## NbNiCo4 [F-43m], on the lattice of NbIrCo4
LDA (VWN) results
DOS within ~0.2 eV of EF: 1.838 states/eV per atom
spin polarisation in the vicinity of the Fermi level: -67.48 %
largest local spin magnetic moment μ_spin: 1.115 Bohr magnetons

## Hf2TiSnC4 [P3m1]
PET-MAD-S 1.6 (machine-learned potential) results
Hill shear modulus: 52.02 GPa
Hill-averaged Young's modulus: 139.0 GPa
single-crystal elastic constant C11: 239.2 GPa
single-crystal elastic constant C12: 128.8 GPa
single-crystal elastic constant C13: 112.9 GPa
single-crystal elastic constant C33: 143.2 GPa